Calculated properties

1. gamma-Ni: PBEsol elastic stiffness c12 185.5 GPa, elastic stiffness c44 150.7 GPa, highest spin moment of any atom 0.676 μ_B [measured: C12 = 147.3 GPa (cubic, single crystal, 298 K), C44 = 123.5 GPa (fcc, single crystal, 300 K), ordered moment = 0.6 μB (fcc, for Ni, 0 K, neutron diffraction)]